DFT results

compound & case & method & result \\
\hline
vapor-phase conversion of SnCl$_{4}$ to Sn(CH$_{3}$CH(CH$_{3}$)O)Cl$_{3}$ by protonolysis with CH$_{3}$CH(CH$_{3}$)OH (byproduct HCl) & - & ωB97X-D3(BJ) & length of the newly formed Sn–O bond in the first product 1.92 Å; Sn-O Mayer BO (bond formed, product 1) 0.96; q$_{Hirshfeld}$(Sn) in product 1 0.61 e; H-Cl distance (new bond, second product) 1.28 Å; Mayer bond order between the newly bonded H and Cl atoms in the second product 0.99 \\
first transition state for Sn–O bond cleavage in SnF$_{3}$-OSn(OH)$_{3}$ (SnO$_{2}$ cluster model) by HF in water & 3 further explicit waters, etchant at 1 mol/L, a path on which the metal first binds the new group; at this point: Sn-F forms and H transfer & B3LYP-D4/C-PCM & Sn-O bond distance (bond to the leaving group) 2.084 Å; magnitude of the imaginary wavenumber 52 cm⁻¹; length of the forming Sn–F bond 3.480 Å; ∠(forming bond, bond to LG) 88 degrees \\
second transition state in the aqueous cleavage of the Sn-O bond of Sn(CH3)2(OH)-OSn(OH)2CH3 (a cluster model of a tin-oxo resist) by HF & 3 further explicit waters, etchant at 1 mol/L, a path on which the metal first binds the new group; at this point: 2 H transfers & B3LYP-D4/C-PCM & Sn-O bond distance (bond to the leaving group) 2.062 Å; magnitude of the imaginary wavenumber 1275 cm⁻¹ \\
the transition state in the aqueous cleavage of the Sn-O bond of Sn(OH)3-OIn(OH)2(H2O) (a cluster model of an oxide of In, Ga, Zn or Sn, such as IGZO or ITO) by acid hydrolysis with H3O⁺ & 3 further explicit waters, etchant at 1 mol/L, hydrolysis; at this point: Sn-O breaks and H transfer & B3LYP-D4/C-PCM & Sn-O bond distance (bond to the leaving group) 3.083 Å; magnitude of the imaginary wavenumber 85 cm⁻¹ \\